Computed values

Task: estimate the r2SCAN+rVV10 result for the ligand transfer F* + B(CH3)3 → CH3* + BF(CH3)2, which hands CH3 to a top La atom (originally bonded to 9 F) on LaF3(0001) (1.33 nm² cell) (remark: the saddle covers only a later part of the step).
Answer: zero-point correction to the activation barrier from the adsorbed state -0.07 eV and zero-point energy correction to the transition-state energy, relative to the separated reactants 0.03 eV

Task: estimate the rev-vdW-DF2 result for the reaction Si2H6* → 2 SiH3* on Ru/Si-terminated CsCl-type RuSi(110) precovered with 14.4 Si per nm² (0.97 nm² cell) (remark: this method missed its lab check on clean surfaces' barriers; the surface itself rearranges).
Answer: forward activation barrier from the adsorbed reactant 1.15 eV, reverse barrier referenced to the products adsorbed separately 1.77 eV and TS energy vs. gas-phase reactant 0.78 eV

Task: estimate the ωB97M-V//r2SCAN+rVV10 result for the ligand transfer F* + AlCl(CH3)2 → CH3* + AlFCl(CH3), which hands CH3 to a top In atom (originally bonded to 3 O and 3 F; already with 2 CH3 in place of as many F; already 2.7 Å from its original site) on fluorinated bixbyite In2O3(111), with 3.4 F per nm² (1.78 nm² cell) (remark: not checked against measurements; the reagent may bind far more strongly at the surface's O).
Answer: adsorption energy before reaction (negative if bound) -2.53 eV

Task: estimate the optB88-vdW on rev-vdW-DF2 geometries result for an ordered monolayer of the carboxylic acid C7HF5O2 (R-COOH → RCOO* + ½ H2, R = pentafluorophenyl) on clean NiAl(110) surface (2.89 molecules per nm², 1 per cell) (remark: this kind of calculation missed its lab check; such changes were mostly too negative; noisy by about 0.05 eV).
Answer: Φ_coated − Φ_uncoated -0.26 eV

Task: estimate the DLPNO-CCSD(T)/CBS//B3LYP-D4 plus ωB97M-V/SMD solvation result for H3PO4(aq) + Si(SiH3)(OSiH3)3(aq) → Si(SiH3)(OSiH3)2(OP(O)(OH)2)(aq) + SiH3(OH)(aq) (undissociated molecules at 1 mol/L in pure water, no explicit solvent) (remark: checked against only a few measurements).
Answer: ΔG_rxn at 25 °C 14.7 kJ/mol

Q: What does PBEsol give for the band of the skeletal bend at CH bonded to two C and O (mixed with the skeletal bend at Hf bonded to five O; the lower in wavenumber of 2 such; one mode per cell) at the reacting site after the step O-H* + Hf(OiPr)4 → O-Hf(OiPr)3* + iPrOH on SiO2(101) (α-cristobalite, 4.9 single silanols/nm²) (1.6 nm² cell) (remark: not checked against measurements; another conformer than in r2SCAN+rVV10; the product may have lower forms)?
A: The IR band intensity per simulation cell (electric field along the surface normal) is 12 km/mol.

Task: estimate the PBEsol on HSE06 geometries result for a complex of substitutional arsenic on the nitrogen site and substitutional iron on the gallium site (As_{N}–Fe_{Ga}) in wurtzite gallium nitride (charge +1, spin 2, about C3v symmetry, nucleus: N with 1 Fe at 1.91 Å and 3 Ga at 1.95 to 1.98 Å, 1.91 Å from the atom with the most spin, mean of 3 alike) (remark: may be spin-contaminated; the sign means little, as η is near 1).
Answer: ¹⁴N nuclear quadrupole coupling constant 0.57 MHz

Q: What does r2SCAN+rVV10 give for the reaction Zr* + 4 F* + CH3SH(g) → Zr vacancy + ZrF3(SCH3)(g) + HF(g) at a top Zr atom (originally bonded to 6 F; already out on the surface, 6.4 Å from its lattice site) on F-terminated m-ZrO2(-111) (18.0 F nm⁻²) (in a rebuilt form of the surface, 1.33 nm² cell) (remark: this method missed its lab check on which materials etch; the surface has many rebuilt forms, and lower ones may exist; the surface is metastable, as it has a lower form)?
A: The energy of the overall reaction per atom removed is 3.46 eV.

Q: What does transition-state theory on rev-vdW-DF2 give for a single Au adatom on monolayer WS2 under 1.5% of biaxial tension (remark: the same calculation in r2SCAN+rVV10 missed its lab check on barriers; the prefactor is assumed, and may be tenfold off; only a scale, as the barrier is under 3 kT)?
A: The Γ_hop per path in the easiest direction at 25 °C is 5.6e+11 s⁻¹, the Γ_hop per path in the easiest direction at 100 °C is 1.1e+12 s⁻¹, the Γ_hop per path in the easiest direction at 250 °C is 2.8e+12 s⁻¹ and the Γ_hop per path in the easiest direction at 400 °C is 4.8e+12 s⁻¹.

Q: What does transition-state theory on r2SCAN+rVV10 give for the reaction Ge-Ge + CH3OH → Ge-OCH3 + H-Ge of one molecule with one Ge-Ge bond in GeSe with an amorphous structure (at one 2.47 Å bond picked as typical, with the attacked Ge bonded to 2 Se and 2 Ge, and the leaving Ge to 2 Se and 2 Ge at angles of 91°, 102° and 151° to the bond) (remark: not checked against measurements; a learned potential made the glass; may be several orders of magnitude too high; no tunnelling or back reaction)?
A: The log10 rate coefficient (s⁻¹, molecule already at the bond, 25 °C) is -31.4 and the base-10 logarithm of the per-bond reaction rate in s⁻¹ under equilibrium with the gas phase (p = 1 bar, T = 25 °C) is -31.4.

Task: estimate the r2SCAN+rVV10 result for the removal of one surface atom as WO2F2(g) on initially bare monoclinic WO3(001), after replacing 1.8 O per nm² by 2 F each (1.08 nm² cell) (remark: not checked against measurements; an upper bound).
Answer: E_rem, lowest value among the sites found, any ligands sourced from the surface 3.94 eV

Q: What does ωB97X-D3(BJ) give for gaseous RuH(cymene)Br (cymene: p-cymene)?
A: The total dipole moment is 6.65 D.

Q: What does a mean-field microkinetic model on RPBE//rev-vdW-DF2 (worse than guessing on published processes) give for the thermal Ir ALD recipe on Ir(211) with Ir(HFAC)(CO)2 dosed first and NH3 second (doses: 10 Pa for 2 s then 100 Pa for 10 s, with 5 s purges, hfac: hexafluoroacetylacetonate) (remark: this model missed its lab check; every site acts as a step edge in the model; the precursor already loosens a ligand as it lands; the model has no sink for the precursor's carbon, so any that stays limits growth; no sign that the precursor is stable)?
A: The upper temperature limit of the ALD window (scanned from 50 to 400 °C) is 400 °C.

Q: What does G0W0@ωB97X-D3(BJ)//ωB97X-D3(BJ) give for gaseous Mg(EtCp)(NH2) (name: amido(ethylcyclopentadienyl)magnesium) (remark: not checked against measurements)?
A: The vertical ionization energy from occupied level 14 (counted from the HOMO, degenerate levels as one) is 17.6 eV, the vertical ionization energy from occupied level 15 (counted from the HOMO, degenerate levels as one) is 18.0 eV, the vertical ionization energy from occupied level 16 (counted from the HOMO, degenerate levels as one) is 20.4 eV, the vertical ionization energy from occupied level 17 (counted from the HOMO, degenerate levels as one) is 22.3 eV, the vertical ionization energy from occupied level 18 (counted from the HOMO, degenerate levels as one) is 24.6 eV and the vertical ionization energy from occupied level 19 (counted from the HOMO, degenerate levels as one) is 24.7 eV.

Q: What does r2SCAN give for an O atom (bonded to 1 In and 2 Ga; 2.81 Å from the defect) at an O vacancy (charge 0; the missing O was bonded to 2 Ga and 1 Zn; nearest metals Zn at 1.6 Å, Ga at 1.7 Å, Ga at 2.3 Å, Ga at 2.8 Å and Zn at 3.7 Å) in In-Ga-Zn oxide (amorphous, 1:2:1 metal atomic ratio) (remark: such values missed their lab check; a learned potential made the glass)?
A: The oxygen-17 quadrupolar coupling C_Q is 6.27 MHz and the quadrupolar asymmetry parameter ηQ is 0.14.

Task: estimate the LAK on r2SCAN geometries result for an O atom (bonded to 4 In; 3.51 Å from the defect) at interstitial H (charge +1; as a hydroxyl; nearest metals Ga at 2.6 Å, In at 2.7 Å, In at 2.8 Å, In at 2.9 Å and Zn at 3.3 Å) in In-Ga-Zn oxide (amorphous, 5:1:6 metal atomic ratio) (remark: such values missed their lab check; a learned potential made the glass).
Answer: oxygen-17 quadrupolar coupling C_Q -2.48 MHz

Q: What does HSE06 give for a silicon vacancy near the interface of pseudomorphic silicon on Si0.75Ge0.25(001) (2.1 Å into the Si0.75Ge0.25 from interface 1, at a site bonded to 4 Si) (remark: one site in one model)?
A: The net spin polarization N↑ − N↓ in charge state +1 is 1 μ_B, the shortest Si-Si distance across the vacancy in charge state +1 is 3.17 Å and the maximum on-site spin moment from Hirshfeld partitioning, on Si, charge state +1 is 0.45 μ_B.

Task: estimate the rev-vdW-DF2 on r2SCAN+rVV10 geometries result for one He atom in amorphous CaMgSi2O6 (at one cell's bottleneck, in a ring of 3 Ca, 1 Mg, 2 Si and 6 O atoms, centred 1.56 Å from the nearest atom of the undisturbed glass, closest contact He to O 2.15 Å) (remark: not checked against measurements; a learned potential made the glass; bonds of the glass change).
Answer: permeation barrier (highest point on the lowest-barrier path through the glass, relative to the free gas) 1.00 eV and ETS − E_min for diffusion (TS: highest point of the easiest path through the glass, min: lowest-energy site) 1.04 eV

Q: What does harmonic transition-state theory on RPBE//rev-vdW-DF2 give for the decomposition of HCN* to CH* + N* on the Al/Co termination of CoAl(110) in the presence of preadsorbed aluminum (14.3 atoms/nm²) (0.91 nm² cell)?
A: The log₁₀ of the forward rate constant kf (s⁻¹) at 200 °C is 3.6, the log₁₀ of the forward rate constant kf (s⁻¹) at 300 °C is 5.3, the log₁₀ of the forward rate constant kf (s⁻¹) at 400 °C is 6.5 and the common logarithm of the reaction probability per molecule striking the surface from the gas at 300 °C is -3.6.

Q: What does r2SCAN molecular dynamics give for the recoil ejection of Cl from the surface of amorphous HfO2 with 6.7 OH per nm², then modified (OH replaced by Cl: 5.0 per nm²) (kick along the outward normal to the Cl atom, which has 3 Cl-Hf bonds to the surface and lies 2.01 Å below the highest atom, 1.19 nm² cell at 0 K, one trajectory after a recoil of 7.69 eV) (remark: the fragment may still share charge with the slab where its flight was stopped; a learned potential made the glass)?
A: The attractive force drawing Cl back to the surface after 8.38 fs is 2.20 eV/Å, the attractive force drawing Cl back to the surface after 17.32 fs is 2.48 eV/Å, the attractive force drawing Cl back to the surface after 26.32 fs is 2.14 eV/Å, the attractive force drawing Cl back to the surface after 36.82 fs is 1.58 eV/Å, the attractive force drawing Cl back to the surface after 48.82 fs is 1.10 eV/Å and the attractive force drawing Cl back to the surface after 62.32 fs is 0.80 eV/Å.

Q: What does PBEsol ΔSCF on r2SCAN+rVV10 geometries give for a Si atom (in Cl3Si; bonded to 3 Cl, and to Ti of the surface; one of 2 alike) of the adsorbed product of the step Si2Cl6 → SiCl3* + SiCl3* (SiCl3 = trichlorosilyl) on bare TiN(100) (coverage 0.86 per nm²) (remark: its lab check passed, but had no case like this; the product may have lower forms)?
A: The Si 2p3/2 binding energy (referenced to the Fermi level, calibrated to one measured line) is 101.85 eV.

Q: What does HSE06-D3(BJ)//r2SCAN+rVV10 give for the reaction O-AlMeCl* + O → O-AlCl(CH2)* + OH (hydrogen abstraction by a radical; following O-H* + AlMe2Cl → O-AlMeCl* + CH4; the grafted Al is bonded to one O and two OH of the surface) on hydroxylated α-Al2O3(0001), with 15.3 bridging OH per nm² (1.37 nm² cell) (remark: not checked against measurements; no other adsorption site was searched)?
A: The reactant adsorption energy (negative if bound) is -0.32 eV.

Q: What does DD-PBE0 on HSE06 geometries give for F on O's site next to Ti on Ga's site in beta-Ga2O3 (C2/m) (charge +1, spin 1/2, on the O site with 3 Ga at a mean 1.91 Å and the Ga site with 6 O at a mean 2.00 Å, about C1 symmetry, nucleus: Ti with 5 O at 1.95 to 2.14 Å and 1 F at 2.14 Å, part of the defect and with the most spin) (remark: transition-metal guests' couplings missed their lab check; much of the isotropic part may be the PAW potential's error; the orbital term is left out, and may be large)?
A: The isotropic hyperfine parameter a for ⁴⁷Ti is 45.4 MHz.

Task: estimate the LAK on r2SCAN geometries result for a Ga atom (neighbours O at 1.83, 1.83, 1.86 and 1.86 Å; nearest metal Ga at 3.05 Å; 4.16 Å from the defect) at an O vacancy with one H 3.2 Å away (charge 0; as H on metal; the missing O was bonded to 2 Ga and 1 Zn; the metals nearest to the vacant site are Ga at 1.6 Å, Zn at 1.7 Å, Zn at 2.6 Å, Ga at 3.1 Å and Ga at 3.2 Å) in a-GaZnO (Ga:Zn = 1:1) (remark: a learned potential made the glass; this form is never the stable one in HSE06).
Answer: integrated s spin density within the atom's PAW sphere 0.002 electrons, atomic p spin population (PAW sphere) 0.002 electrons and nd↑ − nd↓ in the atom's PAW sphere 0.001 electrons